First-principles data

AlCa2Ge2 in P4/mbm by r2SCAN => avg. Im ε_inter for λ from 800 to 2500 nm 20
Ti2ScB6 in P6/mmm by r2SCAN => avg. Im ε_inter for λ from 800 to 2500 nm 12
Zr3C2 in Fddd by r2SCAN => avg. Im ε_inter for λ from 800 to 2500 nm 26
Zr2Ti2GaC3 in P63/mmc by r2SCAN => avg. Im ε_inter for λ from 800 to 2500 nm 28
Pt3AuZn8 in I4/mmm by r2SCAN => avg. Im ε_inter for λ from 800 to 2500 nm 32
Zn4Pd15Sb in P4/mmm by r2SCAN => avg. Im ε_inter for λ from 800 to 2500 nm 51
CoRb4H6 in Im-3m by r2SCAN => avg. Im ε_inter for λ from 800 to 2500 nm 0.91
ZrRh2 in Pnma by r2SCAN => avg. Im ε_inter for λ from 800 to 2500 nm 48
In2MgLa3 in P4/mmm by r2SCAN => avg. Im ε_inter for λ from 800 to 2500 nm 36
Ca3NiIn3Si2 in P-62m by r2SCAN => avg. Im ε_inter for λ from 800 to 2500 nm 23
Ag2Pd3Mg in Cmmm by r2SCAN => avg. Im ε_inter for λ from 800 to 2500 nm 23
MgSb in Pnma by r²SCAN+rVV10 => avg. Im ε_inter for λ from 800 to 2500 nm 1.8
Ru2MoV3 in P4/mmm by r2SCAN => avg. Im ε_inter for λ from 800 to 2500 nm 63
Ni4ScP3 in P4/mmm by r2SCAN => avg. Im ε_inter for λ from 800 to 2500 nm 18
La4Sr2As3O2 in I4/mmm by r²SCAN+rVV10 => avg. Im ε_inter for λ from 800 to 2500 nm 10
BaGa2 in Imma by r2SCAN => avg. Im ε_inter for λ from 800 to 2500 nm 25
YIr4Si2 in P42/mnm by r2SCAN => avg. Im ε_inter for λ from 800 to 2500 nm 22
CrWTa2 in P4/mmm by r2SCAN => avg. Im ε_inter for λ from 800 to 2500 nm 34
Chevrel-phase Mo6NdSe8 by r2SCAN => avg. Im ε_inter for λ from 800 to 2500 nm 3.8
IrRh5Mo2 in Amm2 by r2SCAN => avg. Im ε_inter for λ from 800 to 2500 nm 53
GaNi4Nb in C2/m by r2SCAN => avg. Im ε_inter for λ from 800 to 2500 nm 38
HfPd6Ga in P4/mmm by r2SCAN => avg. Im ε_inter for λ from 800 to 2500 nm 24
SrAu2 in Imma by r2SCAN => avg. Im ε_inter for λ from 800 to 2500 nm 15
Pd12Cu3Au in P4/mmm by r2SCAN => avg. Im ε_inter for λ from 800 to 2500 nm 36